Relaxed structures from a DFT study of the gas-phase abstraction SiH2I2 + NH2 → SiHI2 + NH3

They can include metastable forms and fragments. Learned potentials proposed many of the starting structures.

The products' complex (4 H, 2 I, 1 N and 1 Si atoms, doublet), relaxed in ωB97X-D3(BJ):
8
pbc="F F F"
I 1.316 3.175 -1.053
Si 0.444 1.002 -0.242
H -0.354 -1.655 0.74
H 1.654 0.346 0.328
I -1.01 1.529 1.655
N -0.49 -1.276 -0.191
H -0.073 -1.904 -0.87
H -1.487 -1.216 -0.367
